First-principles data

| crystal | space group | case | theory | remark | relative reduction in κph (300 K) [%] | increase in thermal resistivity at 300 K [m K/kW] |
|---|---|---|---|---|---|---|
| wurtzite gallium nitride | - | O interstitial defect, defect charge -2, conc. 1E20 cm-3, w/o free-carrier scattering, directional avg. | HSE06 (partly with r2SCAN force constants) + T-matrix and Boltzmann transport | the same calculation in r2SCAN missed its lab check on dopants that give free carriers; the defect's scattering is probably a little low | 57 | 5.6 |
| alpha-Al2O3 | R-3c | vacancy on Al's site, charge -3, no free-carrier scattering, 1e20 defects/cm³, averaged over directions | PBEsol (partly with r2SCAN force constants) + T-matrix and Boltzmann transport | the same calculation in r2SCAN missed its lab check on dopants that give free carriers; the defect's scattering is probably a little low; the change in the bonds probably reaches beyond the atoms calculated; a lower structure may have been missed; this charge state may not be the stable one | 24 | 8.7 |
| rutile SnO2 | P42/mnm | Au on Sn's site, charge +1, no free-carrier scattering, 1e20 defects/cm³, averaged over directions | r2SCAN + T-matrix and Boltzmann transport | this method missed its lab check on dopants that give free carriers; the defect's scattering is probably a little low | 16 | 4.0 |
| wurtzite beryllium oxide | - | Ge replacing Be, charge state 0, defect concentration 1×10²⁰ cm⁻³, orientational average | r2SCAN + T-matrix and Boltzmann transport | this method missed its lab check | 66 | 5.6 |
| ZnInGaO4 (indium gallium zinc oxide) | R3m, rhombohedral | Sc replacing In, direction-averaged, ordered cell, neutral charge state, n_def = 1×10^20 cm^-3 | r2SCAN + T-matrix and Boltzmann transport | this method missed its lab check; the real, disordered material conducts heat much less well; probably a little high, from the phonon mesh | 5.3 | 2.2 |
| MgO (magnesium oxide) | Fm-3m, cubic | Ni replacing Mg, [defect] = 1×10²⁰ cm⁻³, q = +2, ignoring scattering from mobile carriers | r2SCAN + T-matrix and Boltzmann transport | this method missed its lab check on dopants that give free carriers; the defect's scattering is probably a little low | 18 | 4.1 |
| wurtzite aluminum nitride | P63mc, hexagonal | Ta interstitial defect, defect charge +5, conc. 1E20 cm-3, w/o free-carrier scattering, directional avg. | r2SCAN + T-matrix and Boltzmann transport | this method missed its lab check on dopants that give free carriers; the defect's scattering is probably a little low | 79 | 11 |
| 4H-silicon carbide | P63mc, hexagonal | Mo replacing Si, polytype 4H, cubic (k) Si site, charge state +2, N_def = 1E20 cm^-3, direction-averaged, carrier scattering of phonons omitted | r2SCAN + T-matrix and Boltzmann transport | this method missed its lab check on dopants that give free carriers; the defect's scattering is probably a little low | 61 | 3.7 |
| ZnTe (zinc telluride) | F-43m, cubic | Cd replacing Zn, neutral, defect concentration 1 × 10²⁰ cm⁻³ | HSE06 (partly with r2SCAN force constants) + T-matrix and Boltzmann transport | the same calculation in r2SCAN missed its lab check; a lower structure may have been missed; this charge state may not be the stable one | 18 | 12 |
| beta-gallium oxide | C2/m, monoclinic | Ti replacing Ga, q = +1 defects on Ga(oct) sites at 1E20/cm³, excl. free-carrier scattering, directional avg. | r2SCAN + T-matrix and Boltzmann transport | this method missed its lab check on dopants that give free carriers; the defect's scattering is probably a little low; the change in the bonds probably reaches beyond the atoms calculated; probably a little high, from the phonon mesh | 4.3 | 2.4 |
| ZB indium phosphide | - | Cu interstitial defect, [defect] = 1×10²⁰ cm⁻³, q = +1, ignoring scattering from mobile carriers | HSE06 (partly with r2SCAN force constants) + T-matrix and Boltzmann transport | the same calculation in r2SCAN missed its lab check on dopants that give free carriers; the defect's scattering is probably a little low; rough, as it relaxed to another structure than r2SCAN's; that move may be an artifact of one k-point | 61 | 22 |
| hexagonal indium nitride | - | nitrogen monovacancy (V_N), defect charge +3, conc. 1E20 cm-3, w/o free-carrier scattering, directional avg. | r2SCAN + T-matrix and Boltzmann transport | this method missed its lab check on dopants that give free carriers; the defect's scattering is probably a little low; a lower structure may have been missed; this charge state may not be the stable one | 66 | 17 |
| zincblende gallium arsenide | - | Sb replacing Ga, charge state +1, 1 unpaired electron, free-carrier scattering neglected, defect concentration 1 × 10²⁰ cm⁻³ | PBEsol (partly with r2SCAN force constants) + T-matrix and Boltzmann transport | the same calculation in r2SCAN missed its lab check on dopants that give free carriers; the defect's scattering is probably a little low; leaves out scattering by the defect's spin or reorientation; from a small supercell, whose images affect the defect strongly | 48 | 26 |
| C (carbon) | Fd-3m, cubic | substitutional O impurity, [defect] = 1×10²⁰ cm⁻³, q = -2, ignoring scattering from mobile carriers | PBEsol (partly with r2SCAN force constants) + T-matrix and Boltzmann transport | the same calculation in r2SCAN missed its lab check on dopants that give free carriers; from a small supercell, whose images affect the defect strongly | 71 | 1.1 |
| AlSb | F-43m | Te on Sb's site, charge +1, no free-carrier scattering, 1e20 defects/cm³ | r2SCAN + T-matrix and Boltzmann transport | this method missed its lab check on dopants that give free carriers; the defect's scattering is probably a little low | 14 | 2.6 |
| zinc-blende AlP | F-43m | Mo on Al's site, charge +1, 2 unpaired electrons, no free-carrier scattering, 1e20 defects/cm³ | r2SCAN + T-matrix and Boltzmann transport | this method missed its lab check on dopants that give free carriers; the defect's scattering is probably a little low; leaves out scattering by the defect's spin or reorientation | 55 | 11 |